First-principles data

ordered Sn0.875Si0.125C in P3m1, #156; WC (remark: doubtful: it includes the strain energy of another functional's geometry); formation energy: 1.0 eV per atom